First-principles data

According to DFT (LDA), neutral Vac_Y in YB₆ (#221) (supercell of 28 atoms, under yttrium-rich conditions) (remark: doubtful) has a formation enthalpy of 3.51 eV. According to DFT (PBEsol), neutral Mo_Ga in Mo₂GaC MAX phase (32-atom cell, chemical potentials of the pure elements) has a formation enthalpy of 1.71 eV. According to r2SCAN+SOC, neutral Vac_N (site 2 of 3) in ordered Hf₀.₆Zr₀.₄N (#166) (30-atom cell, chemical potentials of the pure elements) (remark: doubtful: it includes the strain energy of another functional's geometry) has a formation enthalpy of 3.52 eV. At the WC level, neutral Vac_N (next to 1 Al, 1 Ga and 2 In) in InGa₃Al₂N₆ (#8) (36-atom cell, chemical potentials of the pure elements) (remark: doubtful: it includes the strain energy of another functional's geometry) shows a formation enthalpy of 2.56 eV. At the DFT (PBE) level, neutral Vac_Pb in Ta₆SnPb (#200) (32-atom cell, chemical potentials of the pure elements) (remark: doubtful: it includes the strain energy of another functional's geometry) shows a formation enthalpy of 2.32 eV. According to MACE-MPA-0+D3(BJ) (machine-learned potential), neutral Vac_Se in Se (#152) (27-atom cell, chemical potentials of the pure elements) (remark: doubtful: it relaxed to a cell whose proportions differ from the given one's by over 8%) has a formation enthalpy of 0.77 eV. According to PET-OMat-S (machine-learned potential), a neutral Li vacancy (3-fold site) in Li2NbBiO6 (R3) (40-atom cell, from the pure elements) has a formation enthalpy of 4.91 eV. At the optB88-vdW level, neutral Siᵢ in CaZn₂Si₂ (#44) (25-atom cell, chemical potentials of the pure elements) (remark: doubtful: it includes the strain energy of another functional's geometry) shows a formation enthalpy of 2.32 eV. At the PET-OMat-S (machine-learned potential) level, neutral Vac_Al (next to 3 As and 1 P) in ordered AlP₀.₅As₀.₅ (#31) (32-atom cell, chemical potentials of the pure elements) shows a formation enthalpy of 4.39 eV. According to PET-OMat-S (machine-learned potential), a neutral Mg vacancy (next to 4 Te) in Mg3SeTe2 (I-4m2) (30-atom cell, from the pure elements) has a formation enthalpy of 3.76 eV. According to rev-vdW-DF2, neutral S_Se in ordered GeS₀.₅Se₀.₅ (#31) (32-atom cell, chemical potentials of the pure elements) has a formation enthalpy of -0.28 eV. According to DFT (PBEsol), neutral Vac_Nb in Y₂TaNbO₈ (#5) (48-atom cell, chemical potentials of the pure elements) has a formation enthalpy of 17.07 eV.